Computed values

H-terminated Si(001)-2×1 (except at the reaction site), reaction Al(CH3)3(g) → Al(CH3)2* + CH3* (dissociative adsorption) at the two atoms of one dimer (bare Si and bare Si), in-plane supercell area of 2.36 nm² by HSE06-D3(BJ)//r2SCAN+rVV10 (remark: not checked against measurements) => E_ads before reaction (negative = bound) -0.94 eV, product energy relative to the isolated reactants -2.86 eV